First-principles data

α-quartz SiO2 in P3221, interstitial Pt, charge +1, spin 1/2, about C2 symmetry by HSE06 → total spin population on the O atoms 0.21 electrons, total spin population on the Pt atoms 0.79 electrons, total spin population on the Si atoms 0.00 electrons
wurtzite ZnO in P63mc, vacancy of Zn, charge 0, spin 1, about Cs symmetry by DD-PBE0 on HSE06 geometries → total spin population on the O atoms 1.96 electrons, total spin population on the Zn atoms 0.04 electrons
monoclinic zirconia in No. 14, native zirconium interstitial (Zr(i)), charge state +3, total spin 1/2, approximate point group C1 by PBEsol on HSE06 geometries → total spin population on the O atoms 0.27 electrons, total spin population on the Zr atoms 0.73 electrons
rutile SnO2 in P42/mnm, vacancy of Sn, charge -3, spin 1/2, about C1 symmetry by HSE06 → total spin population on the O atoms 1.01 electrons, total spin population on the Sn atoms -0.01 electrons
C-type yttrium oxide, yttrium monovacancy (VY), charge state +1, S = 1, Y site with 6 O neighbors at 2.28 Å on average, approximate C1 symmetry by HSE06 (remark: the state is in doubt) → total spin population on the O atoms 2.02 electrons, total spin population on the Y atoms -0.02 electrons